## scandium vanadium carbide ScVC$_2$ (P$\bar{6}$m2, no. 187)
r2SCAN results
volume: 10.7 Å³/atom

## uranium cobalt boride U$_5$Co$_9$B$_4$ (P6/mmm, no. 191)
r2SCAN results
volume: 12.8 Å³/atom

## WYO$_4$Br (P$\bar{1}$, no. 2), compare: mixture
RPBE against the same mixture results
energy in RPBE above the mixture of its competing phases: -65 meV per atom

## FeCs$_4$S$_2$I$_2$ (C2/m, no. 12)
r²SCAN+rVV10 results
volume: 42.2 Å³/atom